First-principles data

r²SCAN run on YNiPdIn (F-43m, cubic) finished: electrons per atom (filled shells, Y 4d) = 2.2, band centre from the Fermi level (filled shells, Y 4d) = -2.58 eV, electrons per atom (filled shells, Ni 3d) = 8.9, band centre from the Fermi level (filled shells, Ni 3d) = -1.48 eV, electrons per atom (filled shells, Pd 4d) = 9.3, band centre from the Fermi level (filled shells, Pd 4d) = -3.34 eV
r²SCAN run on Tl2ScInO6 (R3, rhombohedral) finished: electrons per atom (filled shells, Tl 6s) = 0.8, band centre from the valence band top (filled shells, Tl 6s) = -4.93 eV, electrons per atom (filled shells, Tl 6p) = 0.7, band centre from the valence band top (filled shells, Tl 6p) = -2.46 eV, electrons per atom (filled shells, Sc 3d) = 1.1, band centre from the valence band top (filled shells, Sc 3d) = -2.32 eV
r²SCAN run on La2Cu4Ga3Si (P-4m2, tetragonal) finished: electrons per atom (filled shells, La 5d) = 2.3, band centre from the Fermi level (filled shells, La 5d) = -2.42 eV, electrons per atom (filled shells, La 4f) = 0.2, band centre from the Fermi level (filled shells, La 4f) = -1.79 eV, electrons per atom (filled shells, Cu 3d) = 9.7, band centre from the Fermi level (filled shells, Cu 3d) = -3.34 eV
r²SCAN run on RbV5S8 (Cm, monoclinic) finished: electrons per atom (filled shells, Rb 4p) = 6.0, band centre from the valence band top (filled shells, Rb 4p) = -11.35 eV, electrons per atom (filled shells, V 3d) = 3.7, band centre from the valence band top (filled shells, V 3d) = -2.26 eV, electrons per atom (filled shells, S 3p) = 4.7, band centre from the valence band top (filled shells, S 3p) = -3.64 eV
r²SCAN run on La3RhIr (C2/m, monoclinic) finished: electrons per atom (filled shells, La 5d) = 2.0, band centre from the Fermi level (filled shells, La 5d) = -2.16 eV, electrons per atom (filled shells, La 4f) = 0.2, band centre from the Fermi level (filled shells, La 4f) = -2.19 eV, electrons per atom (filled shells, Rh 4d) = 8.4, band centre from the Fermi level (filled shells, Rh 4d) = -2.47 eV
r²SCAN run on Sr2Rh4IrSn3 (P-4m2, tetragonal) finished: electrons per atom (filled shells, Rh 4d) = 8.5, band centre from the Fermi level (filled shells, Rh 4d) = -2.43 eV, electrons per atom (filled shells, Ir 5d) = 8.1, band centre from the Fermi level (filled shells, Ir 5d) = -2.60 eV, electrons per atom (filled shells, Sn 5s) = 1.5, band centre from the Fermi level (filled shells, Sn 5s) = -7.87 eV
r²SCAN run on LaAlGe2O7 (P21/c) finished: electrons per atom (filled shells, Ge 4s) = 0.5, band centre from the valence band top (filled shells, Ge 4s) = -7.30 eV, electrons per atom (filled shells, Ge 4p) = 1.0, band centre from the valence band top (filled shells, Ge 4p) = -4.13 eV, electrons per atom (filled shells, O 2p) = 5.0, band centre from the valence band top (filled shells, O 2p) = -2.42 eV
r2SCAN+rVV10 run on KMnAs (P4/nmm) finished: electrons per atom (filled shells, K 3p) = 6.0, band centre from the valence band top (filled shells, K 3p) = -14.84 eV, electrons per atom (filled shells, Mn 3d) = 5.5, band centre from the valence band top (filled shells, Mn 3d) = -2.95 eV, electrons per atom (filled shells, As 4s) = 1.7, band centre from the valence band top (filled shells, As 4s) = -10.44 eV
r²SCAN run on LaAuAl (P-6m2) finished: electrons per atom (filled shells, Al 3p) = 2.3, band centre from the Fermi level (filled shells, Al 3p) = -2.02 eV
r²SCAN run on PrCuSn (P63/mmc, hexagonal) finished: electrons per atom (filled shells, Pr 5d) = 2.1, band centre from the Fermi level (filled shells, Pr 5d) = -2.23 eV, electrons per atom (filled shells, Cu 3d) = 9.7, band centre from the Fermi level (filled shells, Cu 3d) = -3.07 eV, electrons per atom (filled shells, Sn 5s) = 1.4, band centre from the Fermi level (filled shells, Sn 5s) = -7.69 eV
r²SCAN run on MgZrCdTl (Pmmm, orthorhombic) finished: electrons per atom (filled shells, Zr 4d) = 3.5, band centre from the Fermi level (filled shells, Zr 4d) = -1.47 eV, electrons per atom (filled shells, Cd 4d) = 9.9, band centre from the Fermi level (filled shells, Cd 4d) = -9.05 eV, electrons per atom (filled shells, Tl 6s) = 1.5, band centre from the Fermi level (filled shells, Tl 6s) = -7.15 eV
r²SCAN run on In7Al (Fm-3m) finished: electrons per atom (filled shells, In 5s) = 1.3, band centre from the Fermi level (filled shells, In 5s) = -4.56 eV, electrons per atom (filled shells, In 5p) = 1.7, band centre from the Fermi level (filled shells, In 5p) = -3.81 eV, electrons per atom (filled shells, Al 3p) = 1.7, band centre from the Fermi level (filled shells, Al 3p) = -3.51 eV
r2SCAN+rVV10 run on HgSnSe (P3m1, trigonal) finished: electrons per atom (filled shells, Hg 5d) = 9.9, band centre from the Fermi level (filled shells, Hg 5d) = -7.36 eV, electrons per atom (filled shells, Sn 5s) = 1.9, band centre from the Fermi level (filled shells, Sn 5s) = -6.89 eV, electrons per atom (filled shells, Sn 5p) = 2.1, electrons per atom (filled shells, Se 4p) = 4.6
r²SCAN run on Sc2PTe (R3m, rhombohedral) finished: electrons per atom (filled shells, Sc 3d) = 1.9, band centre from the Fermi level (filled shells, Sc 3d) = -2.64 eV, electrons per atom (filled shells, P 3p) = 4.1, band centre from the Fermi level (filled shells, P 3p) = -3.35 eV, electrons per atom (filled shells, Te 5s) = 1.7, band centre from the Fermi level (filled shells, Te 5s) = -11.97 eV
r²SCAN run on MnRu3Ga2 (Cmmm) finished: electrons per atom (filled shells, Mn 3d) = 5.5, band centre from the Fermi level (filled shells, Mn 3d) = -2.84 eV, electrons per atom (filled shells, Ru 4d) = 7.4, band centre from the Fermi level (filled shells, Ru 4d) = -2.31 eV, electrons per atom (filled shells, Ga 4s) = 1.0, band centre from the Fermi level (filled shells, Ga 4s) = -7.39 eV
r²SCAN run on Y3AgGeS7 (P63) finished: electrons per atom (filled shells, S 3p) = 4.7, band centre from the valence band top (filled shells, S 3p) = -2.46 eV
r²SCAN run on La2Rh2Sb (Immm, orthorhombic) finished: electrons per atom (filled shells, Sb 5s) = 1.5, band centre from the Fermi level (filled shells, Sb 5s) = -9.81 eV, electrons per atom (filled shells, Sb 5p) = 3.4, band centre from the Fermi level (filled shells, Sb 5p) = -3.16 eV
r²SCAN run on V2WCr2 (Cmcm) finished: electrons per atom (filled shells, V 3d) = 3.9, band centre from the Fermi level (filled shells, V 3d) = -1.56 eV, electrons per atom (filled shells, W 5d) = 5.0, band centre from the Fermi level (filled shells, W 5d) = -2.57 eV, electrons per atom (filled shells, Cr 3d) = 5.2, band centre from the Fermi level (filled shells, Cr 3d) = -1.71 eV
r2SCAN+rVV10 run on NbPS6 (I41/acd, tetragonal) finished: electrons per atom (filled shells, Nb 4d) = 3.8, electrons per atom (filled shells, P 3p) = 2.8, electrons per atom (filled shells, S 3p) = 4.3, band centre from the valence band top (filled shells, S 3p) = -3.10 eV
r2SCAN+rVV10 run on Cs2AgAuCl6 (Fm-3m, cubic) finished: electrons per atom (filled shells, Cs 5p) = 6.0, band centre from the Fermi level (filled shells, Cs 5p) = -7.10 eV, electrons per atom (filled shells, Ag 4d) = 9.6, band centre from the Fermi level (filled shells, Ag 4d) = -3.54 eV, electrons per atom (filled shells, Au 5d) = 9.3, band centre from the Fermi level (filled shells, Au 5d) = -3.86 eV
r²SCAN run on Zr2Rh5As (Pbam, orthorhombic) finished: electrons per atom (filled shells, As 4p) = 3.4, band centre from the Fermi level (filled shells, As 4p) = -5.27 eV
r²SCAN run on ordered Hf0.75Zr0.25Sb0.5P0.5 (P3m1, trigonal) finished: electrons per atom (filled shells, Hf 5d) = 3.2, band centre from the Fermi level (filled shells, Hf 5d) = -3.10 eV, electrons per atom (filled shells, Zr 4d) = 3.2, band centre from the Fermi level (filled shells, Zr 4d) = -2.79 eV, electrons per atom (filled shells, Sb 5s) = 1.5, band centre from the Fermi level (filled shells, Sb 5s) = -9.90 eV
r²SCAN run on alpha-Hf2O(PO4)2 finished: electrons per atom (filled shells, Hf 5d) = 1.7, band centre from the valence band top (filled shells, Hf 5d) = -3.70 eV, electrons per atom (filled shells, P 3p) = 1.0, band centre from the valence band top (filled shells, P 3p) = -5.15 eV, electrons per atom (filled shells, O 2p) = 5.0, band centre from the valence band top (filled shells, O 2p) = -2.75 eV
r²SCAN run on BaPtWO6 (P312, trigonal) finished: electrons per atom (filled shells, O 2p) = 4.9, band centre from the valence band top (filled shells, O 2p) = -3.49 eV
r2SCAN+rVV10 run on C12H8BrClN2O4 (P-1, triclinic) finished: electrons per atom (filled shells, N 2p) = 2.7, band centre from the valence band top (filled shells, N 2p) = -5.32 eV, electrons per atom (filled shells, Br 4p) = 5.0, band centre from the valence band top (filled shells, Br 4p) = -1.77 eV, electrons per atom (filled shells, Cl 3p) = 5.0, band centre from the valence band top (filled shells, Cl 3p) = -2.60 eV
r²SCAN run on ordered Sr0.8Ca0.2F2 (I4/m, tetragonal) finished: electrons per atom (filled shells, F 2p) = 5.8, band centre from the valence band top (filled shells, F 2p) = -0.85 eV
r2SCAN+rVV10 run on SrAgSCl (R-3m, rhombohedral) finished: electrons per atom (filled shells, Ag 4d) = 9.9, band centre from the valence band top (filled shells, Ag 4d) = -2.98 eV, electrons per atom (filled shells, S 3p) = 5.2, band centre from the valence band top (filled shells, S 3p) = -2.22 eV, electrons per atom (filled shells, Cl 3p) = 5.8, band centre from the valence band top (filled shells, Cl 3p) = -3.02 eV
r²SCAN run on Ni5Pt2Ga2 (C2/m, monoclinic) finished: electrons per atom (filled shells, Ni 3d) = 8.8, band centre from the Fermi level (filled shells, Ni 3d) = -1.89 eV, electrons per atom (filled shells, Pt 5d) = 9.0, band centre from the Fermi level (filled shells, Pt 5d) = -3.88 eV, electrons per atom (filled shells, Ga 4s) = 1.2, band centre from the Fermi level (filled shells, Ga 4s) = -7.73 eV
r2SCAN+rVV10 run on AgRh4Te8 (F-43m) finished: electrons per atom (filled shells, Te 5p) = 4.1, band centre from the Fermi level (filled shells, Te 5p) = -3.23 eV
r²SCAN run on Y2AuGe3 (Fmmm) finished: electrons per atom (filled shells, Ge 4p) = 3.0, band centre from the Fermi level (filled shells, Ge 4p) = -4.03 eV
r²SCAN run on La2Cu2AsO2Te (P4mm, tetragonal) finished: electrons per atom (filled shells, La 5d) = 1.4, band centre from the Fermi level (filled shells, La 5d) = -3.94 eV, electrons per atom (filled shells, La 4f) = 0.2, band centre from the Fermi level (filled shells, La 4f) = -2.96 eV, electrons per atom (filled shells, Cu 3d) = 9.7, band centre from the Fermi level (filled shells, Cu 3d) = -2.64 eV
r²SCAN run on Y2RuPd (P4/mmm, tetragonal) finished: electrons per atom (filled shells, Y 4d) = 2.0, band centre from the Fermi level (filled shells, Y 4d) = -2.21 eV, electrons per atom (filled shells, Ru 4d) = 7.6, band centre from the Fermi level (filled shells, Ru 4d) = -1.59 eV, electrons per atom (filled shells, Pd 4d) = 9.3, band centre from the Fermi level (filled shells, Pd 4d) = -3.55 eV